crystal  space group  method  formation energy from the elements [eV/atom]
Zr5S7  P-1  r2SCAN meta-GGA  -1.84